First-principles data

Compound; Space group; Case; Method; Remark; Substitutional energy [eV]
As3 Cs1 Rb1; Fmmm, No. 69; K-for-Cs substitution, 1/6 substitution; HSE06; doubtful: it includes the strain energy of another functional's geometry; 0.22
antiperovskite Rb3AuO; Pm-3m, No. 221; Cd-for-Au substitution, 1/7 substitution; r2SCAN; -; 1.27
Au1 La1 S2; Pc, No. 7; Te-for-S substitution (next to 2 Au), 1/16 substitution; PET-OMat-S (machine-learned potential); -; 0.78
Ni1 Y2 Zn1; Fm-3m, No. 225; Cu-for-Ni substitution, 1/8 substitution; PBEsol; -; 0.23
As1 S2 Se1 Sn4; P2/m, No. 10; I-for-S substitution (site 1 of 2), 1/8 substitution; HSE06; -; 0.48
H4 I1 P1; P4/nmm, No. 129; Sn-for-P substitution, 1/8 substitution; HSE06+D3(BJ); doubtful: it includes the strain energy of another functional's geometry; 3.65
A15 V3Sn; -; Ge-for-Sn substitution, 1/8 substitution; PET-MAD-S 1.6 (machine-learned potential); -; -1.11
In3Al3As4Sb2; Cm; Pb substituting for In (next to 2 As and 2 Sb), 1 in 9; HSE06; doubtful: it includes the strain energy of another functional's geometry; 1.53
Cd4Hg3S5Se2; Cm; Sb substituting for Se (next to 3 Cd and 1 Hg), 1 in 6; r2SCAN; -; 2.23
Ag2 As1 S3; Cm, No. 8; Se-for-S substitution (next to 2 Ag and 2 As), 1/15 substitution; PET-OMat-S (machine-learned potential); -; -0.04
C1 Sc2; P-3m1, No. 164; Nb-for-Sc substitution, 1/18 substitution; r2SCAN; -; 0.38
Pb4 S5 Se2 Sn3; Cm, No. 8; Sb-for-Sn substitution (site 1 of 3), 1/9 substitution; PET-OMat-S (machine-learned potential); -; 0.76
In2Al4As3Sb3; P1; P substituting for As (next to 3 Al and 1 In), 1 in 6; mBEEF; doubtful: it includes the strain energy of another functional's geometry; 0.08
C1 Ga1 V2; P63/mmc, No. 194; Au-for-Ga substitution, 1/8 substitution; r2SCAN; -; 0.54
C3 Ta2 V2; P-1, No. 2; Zr-for-Ta substitution, 1/10 substitution; HSE06; -; -0.36
ordered Cd0.75Hg0.25Se0.5Te0.5; Cmm2, No. 35; Sb-for-Te substitution, 1/8 substitution; r2SCAN; doubtful; 1.58
C1 V3; Cmcm, No. 63; S-for-C substitution, 1/6 substitution; HSE06; -; -0.63
famatinite Cu3SbS4; I-42m, No. 121; Se-for-Sb substitution, 1/4 substitution; r2SCAN; -; 1.74
ordered K0.5Na0.5CdSb; P-3m1, No. 164; Sr-for-K substitution, 1/4 substitution; PBEsol; -; -0.71
alpha-Si3N4; -; Se-for-Si substitution (site 1 of 2), 1/12 substitution; SOGGA; -; 7.49
D022 VAl3; -; Sc-for-vanadium substitution, 1/9 substitution; AM05; doubtful: it includes the strain energy of another functional's geometry; 0.07
D03 Fe3Ga; -; Pd-for-Fe substitution (next to 8 Fe), 1/24 substitution; PBEsol; -; 0.62
Ca1 Sc4 Se5; C2/m, No. 12; Y-for-Sc substitution (site 1 of 2), 1/12 substitution; PET-OMAD-S (machine-learned potential); -; -0.26
Ag1 Ba4 Zn1; P4/mmm, No. 123; Cd-for-Zn substitution, 1/4 substitution; r2SCAN; -; -0.29
TiAl3-type Pd3In; I4/mmm; Si substituting for Pd (site 2 of 2), 1 in 24; HSE06; doubtful: it includes the strain energy of another functional's geometry; 0.37
GaAl3N3P; Cm; Si substituting for Ga, 1 in 4; r2SCAN; -; 1.35
ordered Hf0.5Ti0.5SeTe; P3m1, No. 156; I-for-Te substitution (site 2 of 4), 1/12 substitution; rVV10; -; -0.64
Al3 As2 Ga3 Sb4; Pmm2, No. 25; C-for-As substitution, 1/8 substitution; r2SCAN; doubtful; 2.52
Nb2 Re1 Se8 W1; Pmm2, No. 25; Ta-for-Re substitution, 1/4 substitution; r²SCAN+D3(BJ); -; -3.39
ordered BaIn3.5Al0.5; C222, No. 21; Hg-for-In substitution (site 1 of 5), 1/21 substitution; r²SCAN+SOC; doubtful: it includes the strain energy of another functional's geometry; -0.03
B1 W2; I4/mcm, No. 140; Y-for-W substitution, 1/16 substitution; HSE06; -; 2.12
Al4 Co1 Cu2 Ru1; P4mm, No. 99; Cd-for-Al substitution (next to 6 Al, 4 Co and 4 Cu), 1/16 substitution; MACE-MPA-0 (machine-learned potential); -; 1.54